Formula & System & Method & Remark & Migration energy for long-range transport measured from the global-minimum site, charge state +1 [eV] \\
\hline
interstitial H in amorphous In-Sn-Zn oxide (In:Sn:Zn = 4:1:1) & 150-atom sample no. 2 & HISS & a learned potential made the glass; the activation energy is too high, to judge by measurements on In-Ga-Zn oxides & 1.23 \\
interstitial H in amorphous In-Si oxide (In:Si = 14:1) & 152-atom sample no. 4 & HSE06 & a learned potential made the glass; the activation energy is too high, to judge by measurements on In-Ga-Zn oxides & 1.09 \\
interstitial hydrogen in amorphous indium germanium oxide (In:Ge = 5:1) & 155-atom cell, configuration 3 & r²SCAN & a learned potential made the glass; the activation energy is too high, to judge by measurements on In-Ga-Zn oxides & 1.18 \\
interstitial H in amorphous In-W-Zn oxide (In:W:Zn = 3:1:2) & 155-atom sample no. 1 & HSE06 (relaxed in HSE06) & a learned potential made the glass; the activation energy is too high, to judge by measurements on In-Ga-Zn oxides & 1.10 \\